First-principles data

## WCrV₂ [Imm2, #44]
TM results
remark: doubtful: it includes the strain energy of another functional's geometry
mixing enthalpy with respect to Immm V₃W and Immm Cr₃W: -43.20 meV per atom